{"formula": "dimethylaminotrimethylsilane (DMATMS) inhibitor on uncovered Ru(10-10)", "case": "intact molecule, surface coverage 1.09 nm^-2", "xc": "rev-vdW-DF2", "remark": "at best metastable, as a reacted form is lower in r2SCAN+rVV10", "shortest N-Ru bond length between adsorbate and surface [Å]": 2.31}
{"formula": "Me-amd adsorbed on Al/Ru-terminated RuAl(110)", "case": "Me-amd: N,N'-dimethylacetamidinate", "xc": "rev-vdW-DF2", "minimum adsorbate–surface N–Ru distance [Å]": 2.08, "longest C–N bond in the adsorbed species [Å]": 1.47, "adsorbate C–C bond length [Å]": 1.51}